Computed values

| crystal | symmetry | case | functional | remark | result |
|---|---|---|---|---|---|
| BaCa2MgSi2O8 | P-3 | K on Ba's site, in the growth that favours it most | r2SCAN with HSE06 band edges | further charges may be stable | formation energy at the VBM for charge state 0 1.27 eV; formation energy at the VBM for charge state -1 2.70 eV |
| 15R-ZnS | R3m | Zn vacancy, site 3a at 0 0 0 | r2SCAN with HSE06 band edges | further charges may be stable | unpaired-spin count for q = +2 0.00; unpaired-spin count for q = -1 1; unpaired-spin count for q = -2 0.00 |
| Ba3Hf2O7 | I4/mmm | Vac(O) center, 2b position, fractional coordinates 0, 0, 0.5 | r2SCAN with HSE06 band edges | further charges may be stable | emission linewidth at 300 K for hole capture by the +1 charge state 0.57 eV |
| CuAu-type copper indium sulfide | - | - | r2SCAN with HSE06 band edges | - | p-type pinning level above the valence band edge -0.15 eV; EC − EF at the n-type dopability limit -0.30 eV |
| ScNiC2 | P4/nmm | (001) surface, ending in ScC over C | r2SCAN | - | perpendicular relaxation of the outermost scandium atoms away from the slab's central plane -0.11 Å; perpendicular relaxation of the outermost carbon atoms away from the slab's central plane 0.04 Å |
| BiInSe3 | R3m | Sn on Bi's site | r2SCAN+rVV10 with HSE06 band edges | - | unpaired-spin count for q = 0 1; unpaired-spin count for q = -1 0.00 |
| LiTiF5 | C2/c | Mg on Li's site, in the growth that favours it most | r2SCAN with HSE06 band edges | further charges may be stable | formation energy at the VBM for charge state +1 -4.44 eV; formation energy at the VBM for charge state 0 -0.10 eV |
| alpha-quartz silicon dioxide | - | As(Si)-B(Si) complex | HSE06 | - | metastable charge-state transition level (-1/0) referenced to the VBM 5.47 eV; metastable charge-state transition level (-1/0) under the CBM 2.31 eV |